First-principles data

Within HSE06, CS2 [P-3m1] (remark: doubtful: it includes the strain energy of another functional's geometry) is found to have an energy relative to the Cmce structure of 1325 meV/atom. Ga2Al2B3As7 [R3m] was studied in BEEF-vdW, where its computed band gap equals 0.20 eV. Na2CdSnCl6 [R3] was studied in PET-OMat-S (machine-learned potential), where its bulk modulus equals 26 GPa. KIn6 [Pm-3m] was studied in LDA, where its volume equals 43.7 Å³/atom. Sr4SeTe3 [Cmmm] (+1.2% uniaxial strain along [100]) was studied in BLYP+D3, where its computed band gap equals 2.13 eV. Within PBEsol, In4Al3P6Sb [R3m] (on the lattice of In4Ga3P6Sb) is found to have a mean electron mass of 0.10 m_e. Within HSEsol, CsMoBr6 [R-3m] is found to have a computed band gap of 1.04 eV. Sr2FeNbO6 [C2/m] (-1.2% uniaxial strain along [010]) was studied in HSE06 (remark: not the ground state), where its computed band gap equals 2.70 eV. Measurements on unstrained Sr2FeNbO6 (cubic double perovskite, Fm-3m) find a band gap of 2.06 eV. Mo4Ru2NiAl9 [P4mm] was studied in PBEsol, where its density of states within about 0.4 eV of the Fermi level equals 0.533 states/eV per atom. Sr [Im-3m] (+1.5% biaxial strain in the (111) plane) was studied in r²SCAN, where its density of states within about 0.2 eV of the Fermi level equals 1.595 states/eV per atom, its mean Fermi velocity equals 2.973 10⁵ m/s, its energy relative to the unstrained cell equals 1.997 meV/atom and its mean in-plane stress, positive in tension equals 0.385 GPa. Zn8Pb [I4/mmm] was studied in SevenNet-l3i5 (machine-learned potential), where its lowest optical phonon at the zone centre (negative if imaginary) equals -32.31 cm⁻¹. MgPd2Ag [Fm-3m] was studied in HSE06, where its volume equals 16.0 Å³/atom.